First-principles data

Q: What does RPBE on r2SCAN geometries give for titanium diffusing by the vacancy mechanism in Ir (space group Fm-3m, cubic) (substitutional on the Ir site, paired with V_Ir) (remark: not checked against measurements; a lower, disordered structure isn't counted)?
A: The barrier to long-range 3D migration is 2.45 eV, the highest transition-state energy among the impurity hops, referenced to the ground-state impurity–vacancy complex is 1.57 eV and the impurity–vacancy binding energy (positive if attractive) is -0.10 eV.

Task: estimate the LAK on r2SCAN geometries result for an O atom (neighbours Ga at 1.83 Å (which has 3 O), Zn at 1.99 Å (4 O), Zn at 2.06 Å (4 O), Zn at 2.11 Å (4 O); 3.25 Å from the defect) at an O vacancy (charge +1; the missing O was bonded to 1 Ga and 3 Zn; nearest metals Ga at 1.8 Å, Zn at 2.3 Å, Zn at 2.3 Å, Zn at 2.4 Å and Zn at 3.5 Å) in non-crystalline Ga-Zn oxide of metal composition Ga:Zn = 1:5 (remark: not checked against measurements; a learned potential made the glass; this form is never the stable one in HSE06).
Answer: Fermi contact coupling A_iso of ¹⁷O -29.6 MHz, principal ¹⁷O HFCC (smallest in magnitude) -21.3 MHz, principal ¹⁷O hyperfine coupling constant of intermediate magnitude -21.4 MHz and principal value of A(¹⁷O) with the largest magnitude -46.1 MHz

Q: What does r2SCAN give for Zn on the Ni site at the (110) twin boundary in MnP-type NiSi (1 solute atom per 0.68 nm²) (remark: not checked against measurements)?
A: The energy of the solute at its most stable segregation site minus that on a substitutional site in bulk NiSi is -0.55 eV.

Q: What does HSE06 give for the H interstitial near the interface between HfO2/SiO2 and Si0.75Ge0.25(001) strained to Si (1.6 Å into the amorphous SiO2 from interface 4, the lower (001) face of Si0.75Ge0.25 against SiO2, bonded to 1 O at charge +1, bonded to 1 Si at charge -1, Fermi level at the VBM of Si0.75Ge0.25, against H2 molecules) (remark: one site in one model; probably a metastable form; the H stays a proton, with its electrons on the stack's own atoms; not checked against measurements)?
A: The defect formation energy in charge state 0 is 1.73 eV.

Q: What does r2SCAN+rVV10 on rescaled r2SCAN geometries give for a carbon interstitial in IrSi (space group Pnma, orthorhombic) (CH4 and H2 partial pressures of 1 bar each, compound formation neglected) (remark: not checked against measurements)?
A: The log₁₀ solubility of C (C/host atomic ratio) at 100 °C is -40.9, the log₁₀ solubility of C (C/host atomic ratio) at 400 °C is -20.4 and the log₁₀ solubility of C (C/host atomic ratio) at 800 °C is -10.7.

Q: What does HSE06 give for an oxygen vacancy paired with an oxygen vacancy in argutite (GeO2) (minimum-energy configuration at every charge state) (remark: it may have changed its form; not checked against measurements)?
A: The strain-induced shift in formation energy under +2% in-plane biaxial strain on (001), charge state q = 0 is -493 meV.

Q: What does r2SCAN give for Sn on Zr's site next to a vacancy of Zr in monoclinic ZrO2 (space group P21/c) (in the lowest form on its migration path) (remark: a rival form or path lies close; an unsure charge correction; not checked against measurements)?
A: The V_rel (q = -4, EF = VBM) is 9.7 Å3 and the Ω_rel for q = -4 with EF at the conduction-band minimum is 9.3 Å3.

Q: What does r2SCAN give for the twin lamella three spacings thick on (111) in SiC (space group F-43m) (both faces together) (remark: not checked against measurements)?
A: The fault energy per unit area is -3.8 mJ/m² and the unrelaxed fault energy is -1.8 mJ/m².

Task: estimate the TASK result for O vacancy in the vicinity of the a-SiO2/a-Al2O3 interface (a-Al2O3 side, 5.2 Å from interface 1, site with 4 Al nearest neighbors) (remark: one site in one model; includes a wider rearrangement of the stack; not converged with the cell's size; the same calculation in HSE06 missed its lab check).
Answer: disproportionation energy U_eff for 2 D^q → D^(q+1) + D^(q−1), q = 0 1.26 eV

Q: What does r2SCAN-D4//ωB97X-D3(BJ) give for the electron-induced dipolar dissociation of gaseous AlH(OSiH3) into H⁻ and Al(OSiH3)⁺ (remark: not checked against measurements)?
A: The thermochemical threshold Eth(0 K) is 9.66 eV.

Q: What does rev-vdW-DF2 give for cyclo[CH(O)CHCHCHCH](ads) on Ru(10-15)?
A: The d(O_ads–Ru_surf), shortest is 2.00 angstrom, the d(C_ads–Ru_surf), shortest is 2.17 angstrom, the length of the O–C bond in the adsorbed state is 1.41 angstrom and the largest C-C bond length inside the adsorbate is 1.54 angstrom.

Task: estimate the transition-state theory on HSE06-D3(BJ)//r2SCAN+rVV10 with a ωB97M-V cluster correction result for the reaction H* + H* → H2(g) (recombinative desorption) at the two atoms of one dimer (Ge-H and Ge-H) on H-covered Si(001)-2×1, with its top two layers of Ge (2.36 nm² cell) (remark: r2SCAN+rVV10 missed its lab check on barriers; a higher saddle may lie on the way; a lower path may exist; other bonds change too; the surface rearranged as it relaxed).
Answer: log10(k/s⁻¹) at 400 °C -4.7, log10(k/s⁻¹) at 600 °C -0.5, log10(k/s⁻¹) at 800 °C 2.2 and log10(k/s⁻¹) at 1000 °C 4.0

Q: What does rev-vdW-DF2//r2SCAN+rVV10 give for the etch step *MoF3 + *F → MoF4(g) (the Mo is an adatom, and takes F from the terrace) on F-covered Mo(110) (0.9 F atoms per nm² on the terrace) (1.12 nm² surface cell) (remark: not checked against measurements; a structure isn't fully relaxed; the path was followed in a higher electronic state)?
A: The activation energy is 0.43 eV.

Task: estimate the r2SCAN on HSE06 geometries result for a nitrogen self-interstitial paired with a nitrogen self-interstitial in wurtzite GaN (charge +1, spin 1/2, about C1 symmetry, nucleus: Ga with 4 N at 1.93 to 1.95 Å, 2.85 Å from the atom with the most spin) (remark: the isotropic part lacks core polarization; in a test radical the isotropic part was over 25% off the all-electron value).
Answer: isotropic hf interaction constant a of ⁶⁹Ga 100 MHz and dipolar hyperfine coupling T(⁶⁹Ga) (A∥ = A_iso + 2T) 6.96 MHz

Q: What does harmonic transition-state theory on rev-vdW-DF2 give for TaBr4* → TaBr3* + Br* on the Al-terminated Al3Ta(110) surface (remark: this method missed its lab check on barriers)?
A: The base-10 logarithm of the forward reaction rate constant in s⁻¹ at 200 °C is 9.2, the base-10 logarithm of the forward reaction rate constant in s⁻¹ at 300 °C is 9.8, the base-10 logarithm of the forward reaction rate constant in s⁻¹ at 400 °C is 10.3 and the log10(k_rev/s⁻¹) at 300 °C, per site at unit coverages is 8.3.

Task: estimate the PBE0-D3(BJ)//ωB97X-D3(BJ) result for the gas-phase dissociative ionization e⁻ + GaMe2(StBu) → GaMe(StBu)⁺ + CH3 + 2 e⁻ (remark: not checked against measurements).
Answer: thermochemical threshold Eth(0 K) 9.10 eV

Q: What does ωB97X-D3(BJ) give for gaseous RhCl2(OH) (name: dichloro(hydroxo)rhodium) (remark: a ground state's spin is unsure)?
A: The q_Hirshfeld(Rh) is 0.50 e, the Hirshfeld charge per Cl atom is -0.20 e and the net Hirshfeld charge of the hydroxide ligand is -0.11 e.

Task: estimate the r2SCAN+rVV10 result for HO2 on hydroxylated α-cristobalite SiO2(101) with 4.9 Q3 silanols per nm² (0.61 intact molecules per nm²) (remark: this method missed its lab check).
Answer: energy of adsorption, negative when adsorption is favorable -0.76 eV

Task: estimate the transition-state theory on HSE06-D3(BJ)//r2SCAN+rVV10 result for the reaction O-HfCl3* + H2O → O-HfCl2(OH)* + HCl (co-reactant's ligand exchange; following O-H* + HfCl4 → O-HfCl3* + HCl; the grafted Hf is bonded to one O and one OH of the surface) on a-HfO2 surface, OH coverage 6.7 nm⁻² (1.19 nm² surface cell) (remark: r2SCAN+rVV10 missed its lab check on barriers; one patch of a glass that a learned potential made; the barrier may be largely the molecule's release from another site; the products lie above the transition state).
Answer: log10 of the surface reaction rate constant in s⁻¹, starting from the adsorbed state, at 400 °C 5.9

Task: estimate the r2SCAN+rVV10 on rescaled rev-vdW-DF2 geometries result for outward diffusion of C at the Al-terminated RuAl(100) surface (1.4 C atoms/nm², from its most stable site up to 2.15 Å deep to that on the surface) (remark: not checked against measurements).
Answer: overall activation energy (no ZPE) 1.13 eV

Task: estimate the CCSD(T)//ωB97X-D3(BJ) result for the gas-phase electron-impact dissociative ionization MoOS + e⁻ → S⁺ + MoO + 2e⁻ (remark: not checked against measurements; some of this molecule's thresholds have a large triples correction).
Answer: thermochemical threshold Eth(0 K) 15.06 eV

Task: estimate the PBEsol ΔSCF on r2SCAN geometries result for a hafnium substitutional on indium paired with an indium vacancy in InGaZnO4 (space group P2/m, monoclinic) (Ga and Zn ordered in rows, charge -2, on the In site with 6 O at 2.15 to 2.21 Å and the In site with 6 O at 2.17 to 2.23 Å, atom: O with 1 Zn at 1.92 Å, 1 Hf at 1.97 Å and 1 In at 2.13 Å, 2.0 Å from the defect) (remark: such values missed their lab check).
Answer: oxygen 1s core-electron binding energy minus its value at the same site in the defect-free lattice -0.94 eV and O 1s core-level binding energy shift relative to the average over O sites in the perfect crystal -1.17 eV

Task: estimate the PBEsol result for randomly placed Si vacancies in Pd2Si (space group P-62m) (3.2 per 100 lattice sites, or 10% of the Si sites) (remark: many defects may have changed form on relaxing).
Answer: closest Si···Si contact 3.10 angstrom, shortest Si–Pd distance 2.32 angstrom and closest Pd···Pd contact 2.66 angstrom

Q: What does r2SCAN give for Cd_i in amorphous SiO2 (q = +1 e, Fermi level in mid-gap, arithmetic mean over the global-minimum sites of the cells) (remark: not checked against measurements; a learned potential made the glass)?
A: The formation energy with μ_Cd = E(bulk Cd) is 1.71 eV and the solution energy (atomic Cd reference) is 0.63 eV.